According to r2SCAN meta-GGA, neutral Rh on the Zn site (next to 4 Rh and 8 Zn) in monoclinic RhCu₂Zn₅ (space group C2/m) (32-atom cell) has a density of states N(E) averaged over approximately E_F ± 0.4 eV of 0.272 states/eV per atom. According to HSE06 hybrid DFT, a neutral Zn vacancy defect in tetragonal YSc₂Zn (space group P4/mmm) (32-atom cell) has a density of states N(E) averaged over approximately E_F ± 0.4 eV of 0.923 states/eV per atom. At the r2SCAN meta-GGA level, substitutional Cl on the I site (site 1 of 2) in a sheet of ZrI₂ (1 in 24) shows a substitution energy of -0.9 eV. According to DFT (PBEsol), substitutional S on the O site (next to 2 Ru and 1 W) in orthorhombic RuWO₅ (space group Amm2) (1 in 20) (remark: doubtful: two programs disagree under PBEsol) has a substitution energy of 2.8 eV. According to PBEsol+DMFT, tetragonal CoPt₈ (space group I4/mmm) has a largest local d moment surviving at long times in the paramagnet of 1.806 μB and a largest instantaneous d-shell magnetic moment of 2.011 μB. At the r2SCAN meta-GGA level, the (100) face of tetragonal BaPdGe₃ (space group I4mm) (4.5 Å film) shows a specific surface energy of 0.7 J m⁻². At the DFT (PBEsol) level, the (001) face of monoclinic Ca₅Pd₂ (space group C2/c) (3.8 Å film) shows a work function φ of 2.7 eV. At the r2SCAN meta-GGA level, the (110) surface of Y4HfN5 (space group I4/m) (5.3 Å film) shows a specific surface energy of 1.9 J m⁻².